{"compound": "Ga6AlAs7", "space_group": "C2", "system": "neutral aluminum on the gallium site (site 2 of 3), 56-atom cell", "method": "r²SCAN", "calculated widest gap near the Fermi level [eV]": 1.249, "calculated gap between filled and empty levels [eV]": 1.249}
{"compound": "K3OBr(100)", "space_group": "P4/mbm", "system": "7.3 Å film", "method": "HISS", "calculated smallest direct gap [eV]": 2.486}
{"compound": "A15 Ta3Au", "system": "cobalt substitutional on gold, 1 in 8", "method": "AM05", "remark": "doubtful: it includes the strain energy of another functional's geometry", "substitution energy [eV]": -0.10}
{"compound": "La2Zr2O7", "space_group": "Fd-3m", "system": "Zn substituting for Zr, 1 in 8", "method": "r²SCAN", "net spin moment of the cell [μB]": 2, "largest spin moment on one atom [μB]": 0.272}
{"compound": "LaNiGeN", "space_group": "P4/nmm", "system": "neutral nickel on the germanium site, 32-atom cell", "method": "r²SCAN", "remark": "doubtful: the result may have an error that comes from the set-up or the analysis", "mean outward shift of the defect site's first shell of neighbours [Å]": 0.033}
{"compound": "Rh2CuAl3", "space_group": "P4/mmm", "method": "PET-OMat-S (machine-learned potential)", "formation energy [eV per atom]": -0.79}
{"compound": "Zr2Ti2C3", "space_group": "C2/m", "method": "MS-B86bl", "density of states within about 0.2 eV of the Fermi level [states/eV per atom]": 0.398}
{"compound": "In2TeSe", "space_group": "R-3m", "method": "r²SCAN", "density of states within about 0.4 eV of the Fermi level [states/eV per atom]": 0.445}
{"compound": "Ta2Mn3Si", "space_group": "P63/mmc", "system": "(10-10) surface, 4.2 Å film", "method": "HISS", "remark": "doubtful", "work function [eV]": 4.18}
{"compound": "NbNiSi2(100)", "space_group": "P4/nmm", "system": "8.9 Å film", "method": "HSE06", "magnetic moment [μB per atom]": 0.22}
{"compound": "Ca3Mg2Al7", "space_group": "C2/m", "system": "(100) surface, 4.6 Å film", "method": "PBEsol", "surface energy [J/m²]": 0.93}
{"compound": "CaMgCu", "space_group": "P21/c", "system": "tin substitutional on magnesium, 1 in 8", "method": "PBEsol", "substitution energy [eV]": -1.11}
{"compound": "FeSbSe(010)", "space_group": "P21/c", "system": "9.0 Å film", "method": "HSE06", "ionization energy [eV]": 4.63}
{"compound": "DyTiGe", "system": "(001) film, about 8 Å thick", "method": "PBEsol", "work function [eV]": 2.84}
{"compound": "LiMnCl3", "space_group": "R-3", "method": "HSE06", "remark": "doubtful: it includes the strain energy of another functional's geometry", "formation energy [eV per atom]": -1.73}
{"compound": "Ag2CuZn3(010)", "space_group": "Cmmm", "system": "12.6 Å film", "method": "HSE06", "calculated band gap [eV]": 0.00}
{"compound": "HgGeSe(010)", "space_group": "P21/m", "system": "5.9 Å film", "method": "HSE06", "ionization energy [eV]": 4.91}
{"compound": "Au3Al3SeS5", "space_group": "Cm", "method": "PBEsol", "remark": "doubtful", "electron effective mass [electron masses]": 0.30}
{"compound": "MgSc5Ir4", "space_group": "P4/mmm", "method": "PBEsol", "elastic constant C33 [GPa]": 121.6, "elastic constant C44 [GPa]": 62.08, "Poisson's ratio (Hill average)": 0.258, "longitudinal speed of sound in a polycrystal [km/s]": 4.394, "transverse speed of sound in a polycrystal [km/s]": 2.509, "elastic Debye temperature [K]": 317.2}
{"compound": "Na2ScSbSe2S2", "space_group": "P2/m", "method": "WC", "calculated band gap [eV]": 1.13}
{"compound": "Hf2MnIr", "space_group": "P4/mmm", "method": "BEEF-vdW", "remark": "doubtful", "density of states within about 0.2 eV of the Fermi level [states/eV per atom]": 0.238, "mean Fermi velocity [10⁵ m/s]": 2.859}
{"compound": "ordered W0.5Mo0.5(010)", "space_group": "Cmme", "system": "8.9 Å film", "method": "optB88-vdW", "work function [eV]": 4.53}
{"compound": "Nb3VO10", "space_group": "Pm", "method": "r2SCAN+rVV10", "hole mass (harmonic mean over directions) [m_e]": 2.087}
{"compound": "SrMgPd4Sn2(11-20)", "space_group": "R-3m", "system": "9.0 Å film", "method": "r²SCAN", "calculated band gap [eV]": 0.00}
{"compound": "TaCl3Br", "space_group": "Immm", "system": "neutral bromine self-interstitial, 30-atom cell", "method": "EV93", "net spin moment of the cell [μB]": 0.999, "largest spin moment on one atom [μB]": 0.380}
{"compound": "IrZnIn2", "space_group": "P63/mmc", "system": "neutral iridium on the indium site, 32-atom cell", "method": "BEEF-vdW", "density of states within about 0.4 eV of the Fermi level [states/eV per atom]": 0.336}
{"compound": "YPdAuIn", "space_group": "F-43m", "system": "neutral yttrium on the indium site, 32-atom cell", "method": "MS-PBEl", "density of states within about 0.4 eV of the Fermi level [states/eV per atom]": 0.454}
{"compound": "TiPt3Ag2", "space_group": "P2/m", "method": "MS-PBEl", "density of states within about 0.4 eV of the Fermi level [states/eV per atom]": 0.430}
{"compound": "NiAs-type NiTe", "space_group": "P63/mmc", "method": "HSE06", "calculated band gap [eV]": 0.00}
{"compound": "Sr2HFCl2", "space_group": "P-4m2", "system": "I substituting for Cl, 1 in 16", "method": "r2SCAN+SOC", "calculated widest gap near the Fermi level [eV]": 4.733, "calculated gap between filled and empty levels [eV]": 4.733}
{"compound": "Na3HoCl6(001)", "space_group": "P21/c", "system": "10.1 Å film", "method": "PBEsol", "remark": "doubtful: the cells may be in different spin or electronic states, so their differences needn't come from the stated change", "ionization energy [eV]": 6.39}
{"compound": "Zr2VCo3(10-10)", "space_group": "P63/mmc", "system": "4.3 Å film", "method": "PBEsol", "calculated band gap [eV]": 0.00}